LaIrSi3(112) surface (space group I4mm) by DFT-r2SCAN => surface energy 1.38 J/m2
LaRh3O6 (space group Cmcm) by DFT-r2SCAN => bulk modulus 141 GPa
KMg2BiSe(010) surface (space group P2_1/c) by r2SCAN+rVV10 => surface energy 0.48 J/m2
palladous bromide (space group Pnnm), temperature: 600, bands: hse06, carriers: electrons, doping: 19 by AMSET without the carriers' screening of phonons (r2SCAN's bands fitted to HSE06's, with spin-orbit coupling) => Seebeck coefficient with 10¹⁹ electrons per cm³ at 600 K by AMSET -473 μV/K
SrLa2B15H2 (space group I4/mmm) by DFT-r2SCAN => density 4.23 g/cm³, energy above competing phases 13 meV/atom, cohesive energy 5.95 eV/atom, states at Fermi level 0.09 per eV per atom
Lu2W3O12 (space group C2/c) by r2SCANh => calculated band gap 5.04 eV
Pd3Se4 (space group C2/m) by r2SCAN+rVV10 => plasma frequency along a 3.28 eV, plasma frequency along b 3.44 eV, plasma frequency along c 3.81 eV, highest plasma frequency of any direction 4.13 eV
GeNS (space group Pbcn) by DFT-r2SCAN => bulk modulus 66 GPa
AgCuSiTe3 (space group Cc) by r2SCAN+rVV10 => volume 27.6 Å³/atom
K2Pt3SnS6 (space group R-3m) by optB86b-vdW => formation energy -0.74 eV/atom
Zn4In2Te5 (space group I4_1/amd) by r2SCAN+rVV10 => volume 30.4 Å³/atom
Co4Si7P (space group P-43m) by phonons alone in PBEsol, at 300 K => mean free path of electrons at 300 K 12.4 nm
RbNaSn2Sb2 (space group P3m1), temperature: 600, bands: hse06, carriers: electrons, doping: 19 by strained cells' stresses (r2SCAN+rVV10) => longitudinal modulus, as AMSET was given it 47 GPa
Co4Si3O12 (space group I-42d) by DFT-r2SCAN => bulk modulus 220 GPa
CuTaSe2 (space group P6_3mc) by r2SCANh => calculated least direct gap 1.59 eV, density 8.99 g/cm³, energy above competing phases 81 meV/atom
BeVF4 (space group Cmcm) by r2SCAN+rVV10 => density 3.39 g/cm³, energy above competing phases 35 meV/atom, cohesive energy 5.30 eV/atom